Ge(100)-(2×1) fully covered by OH–Ge–Ge–H dimers, all oriented the same way within the row, etch step (*Ge)2(*GeH)Ge(OH) + HF(g) → (*Ge)2(*GeH)GeF + H2O(g) (HF replacing OH), at the Ge that loses its 1.80 Å bond, starting from O at 1.80 Å and Ge at 2.44, 2.45, 2.52 Å, 1.28 nm² surface cell by HSE06-D3(BJ)//r2SCAN+rVV10 (remark: its k-points omit Γ, so the gap may be too wide) => computed band gap of the thin slab before the reaction step, including surface states 1.77 eV, vacuum-referenced highest occupied eigenvalue of the slab prior to the step -5.31 eV, vacuum-aligned LUMO level of the starting slab -3.54 eV, computed electronic gap of the thin slab model at the TS geometry, counting surface states 1.77 eV, computed electronic band gap of the thin slab model at the end of the step, including surface states, with any evolved gas removed 1.76 eV, slab HOMO energy vs. vacuum after reaction, with any gas-phase product removed -5.58 eV
single-silanol-terminated (101) surface of α-cristobalite SiO₂ with a hydroxyl density of 4.9 nm⁻², etch step (*O)3SiF + HF(g) → (*O)2SiF2 + *OH (HF breaking the Si-O back bond; biaxially strained by +4%), supercell cross-section 1.76 nm² by HSE06-D3(BJ)//r2SCAN+rVV10 => computed band gap of the thin slab before the reaction step, including surface states 7.48 eV, vacuum-referenced highest occupied eigenvalue of the slab prior to the step -8.85 eV, vacuum-aligned LUMO level of the starting slab -1.37 eV, computed electronic gap of the thin slab model at the TS geometry, counting surface states 7.47 eV, computed thin-slab band gap including surface states with the products adsorbed 7.43 eV
β-Si3N4(0001) with 6.0 NH2 and 6.0 NH per nm², reaction N-Zr(NH2)(NMe2)2* + NH3 → N-Zr(NH2)2(NMe2)* + HNMe2 (co-reactant's ligand exchange; following N-H* + Zr(NMe2)4 → N-Zr(NMe2)3* + HNMe2 and then N-Zr(NMe2)3* + NH3 → N-Zr(NH2)(NMe2)2* + HNMe2; the grafted Zr is bonded to one NH and one NH2 of the surface), 1.50 nm² cell by HSE06-D3(BJ)//r2SCAN+rVV10 => computed thin-slab band gap including surface states before the reaction 4.07 eV, position of the slab's highest filled level on the vacuum scale prior to the reaction step -5.15 eV, E_LUMO − E_vac of the slab before reaction -1.08 eV, computed E_gap (thin slab, incl. surface states, TS) 3.96 eV, computed gap between the highest occupied and lowest unoccupied levels of the reacted thin slab (surface states included, any gaseous product removed) 4.08 eV, energy of the slab's highest occupied state with respect to vacuum after reaction and desorption of any gaseous byproduct -4.95 eV